A sheet of C3N2H4I [No. 12] (2 layers) was studied in MS1, where its electron affinity (EA) equals 2.72 eV.
Sc incorporated on the Sr sublattice in cubic SrTiO3 (1 in 8) was studied in r2SCAN, where its length of lattice vector a equals 3.894 Å, its doped-site bond distance d_avg, averaged over the 12 nearest neighbours equals 2.665 Å and its relative change in volume per atom equals -0.992 %.